crystal; system; method; iodine–hydrogen distance for the bond that the reaction cleaves [angstrom]; I-H MBO (bond broken on reaction); distance between the Ru and I atoms that become bonded in the reaction [angstrom]; Mayer bond order of the Ru–I bond formed in the reaction; distance between the Ru and H atoms that become bonded in the reaction [angstrom]; Mayer bond order of the Ru–H bond formed in the reaction
reactant complex of the gas-phase oxidative addition Ru(cymene) + HI → RuH(cymene)I; "triplet; cymene: p-cymene"; ωB97X-D3(BJ); 1.62; 0.93; 2.62; 0.59; 3.53; 0.03